Simulation summary

LAK on r2SCAN geometries run on a-InGaZnO₄ (low density, 4.75 g/cc), H atom (nearest O at 0.973 and 2.36 Å; its O has Ga at 2.07 Å (which has 5 O), Zn at 2.15 Å (4 O), In at 2.32 Å (5 O)) at interstitial H (charge 0; as a hydroxyl; nearest metals Ga at 2.4 Å, Zn at 2.6 Å, In at 2.7 Å, Ga at 3.2 Å and Zn at 3.2 Å) (remark: a learned potential made the glass; it may ionize in a larger cell) finished: Ns↑ − Ns↓ in the atom's PAW sphere = 0.000 electrons